Simulation summary

| formula | space group | system | functional | remark | result | measured |
|---|---|---|---|---|---|---|
| SnGe7 | Amm2 | Tl substituting for Sn, 1 in 4 | r2SCAN | - | substitutional energy 1.1 eV | - |
| Heusler MnCo₂Ti(110) surface | Fm3̄m, No. 225 | t_film = 4.1 Å | PBE | doubtful | N(E) within ~0.2 eV of EF 0.944 states/eV per atom; spin polarization P close to the Fermi level -16.51 %; largest local magnetic moment (spin contribution) 3.211 μB | - |
| Pd2SiGe | Pmc21 | - | PBE | - | N(E) within ~0.4 eV of EF 0.272 states/eV per atom | - |
| SnNbS₄ | P2/m, No. 10 | - | rev-vdW-DF2 | - | average volume per atom 22 Å3/atom | - |
| SnHf2TiO8 | P3m1 | - | PBEsol | - | average electron effective mass 1.25 m_e | - |
| AlN(101̄0) surface | - | t_film = 8.1 Å | LDA | - | valence band maximum below the vacuum level 5.9 eV | AlN (P63mc): ionisation energy 9.5 eV (air-exposed epitaxial film, unchanged after sputter and anneal, synchrotron ARUPS) |
| Ta₂NbTi₂C₅ | R3m, No. 160 | - | PBEsol | - | cell parameter a 3.108 Å; length of lattice vector c 37.94 Å | - |
| SnNb₃(111) surface | Pm3̄m, No. 221 | t_film = 9.6 Å | PBE+rVV10L | doubtful: it includes the strain energy of another functional's geometry | surface formation energy 1.9 J/m² | - |